Computed values

1. SrAu2Al2 (P4/nmm): PET-MAD-S 1.6 (machine-learned potential) volume per atom 21 Å^3/atom